DFT results

With r2SCAN meta-GGA, we obtain for the (10-17) surface of Ca2AuO2Cl [R-3m] a surface energy per unit area of 0.68 J/m^2.
With r2SCAN, against HSE06's band edges, we obtain for interstitial Cu in CaMg4O5 [C2/m] a donor level below the CBM of 0.52 eV, an acceptor level position above Ev of 5.72 eV and a depth of the deepest CTL from the closest band edge of 1.13 eV.
Calculations on CoGaNiReTi2 [P3m1, trigonal] with r2SCAN meta-GGA yield a V/N of 13.4 Å^3/atom.
With r2SCAN+rVV10, we obtain for a neutral Ag vacancy defect in AgS3Ta [Cmcm, orthorhombic] (Ag-rich) a defect formation enthalpy ΔHf of 0.65 eV.